compound	symmetry	theory	remark	result
hexagonal TiFeIr6	P-6m2, hexagonal	SevenNet-0 (machine-learned potential)	not the ground state	shear modulus (Hill average) 65.34 GPa; Young's modulus (Hill average) 182.7 GPa; elastic constant C11 382.2 GPa; elastic constant C12 259.5 GPa; elastic constant C13 236.8 GPa; elastic constant C33 462.2 GPa
rhombohedral RaSnF6	R-3, rhombohedral	PET-MAD-S 1.6+D3(BJ) (machine-learned potential)	-	shear modulus (Hill average) 21.93 GPa; Young's modulus (Hill average) 56.75 GPa; elastic constant C11 87.57 GPa; elastic constant C12 26.57 GPa; elastic constant C13 18.81 GPa; elastic constant C33 109.8 GPa
orthorhombic Fe7Co	Pmmm, orthorhombic	PET-OMat-S (machine-learned potential)	-	shear modulus (Hill average) 85.51 GPa; Young's modulus (Hill average) 213.3 GPa; Poisson's ratio (Hill average) 0.247; longitudinal speed of sound in a polycrystal 5.596 km/s; transverse speed of sound in a polycrystal 3.242 km/s; elastic Debye temperature 474.9 K
trigonal CsRbCdFeH6	P3m1, trigonal	PET-OMat-S (machine-learned potential)	-	shear modulus (Hill average) 13.42 GPa; Young's modulus (Hill average) 33.19 GPa; elastic constant C11 31.48 GPa; elastic constant C12 13.96 GPa; elastic constant C13 -1.14 GPa; elastic constant C33 122.1 GPa
AgLiCdSiSe4	I-4	PET-OMat-S (machine-learned potential)	-	shear modulus (Hill average) 16.39 GPa; Young's modulus (Hill average) 43.17 GPa; elastic constant C11 55.63 GPa; elastic constant C12 35.68 GPa; elastic constant C13 30.38 GPa; elastic constant C33 50.66 GPa
tetragonal BaLaPt	P4/nmm, tetragonal	SOGGA	-	shear modulus (Hill average) 9.08 GPa; Young's modulus (Hill average) 25.36 GPa; elastic constant C11 62.00 GPa; elastic constant C12 25.48 GPa; elastic constant C13 32.85 GPa; elastic constant C33 58.78 GPa
tetragonal Mn5PtNi2	I4/mmm, tetragonal	PET-OMat-S (machine-learned potential)	-	shear modulus (Hill average) 82.69 GPa; Young's modulus (Hill average) 212.8 GPa; elastic constant C11 215.9 GPa; elastic constant C12 97.93 GPa; elastic constant C13 155.3 GPa; elastic constant C33 331.4 GPa
hexagonal YCu2Al3	P6/mmm, hexagonal	PET-OMat-S (machine-learned potential)	-	shear modulus (Hill average) 63.88 GPa; Young's modulus (Hill average) 156.3 GPa; elastic constant C11 161.9 GPa; elastic constant C12 45.36 GPa; elastic constant C13 61.92 GPa; elastic constant C33 192.0 GPa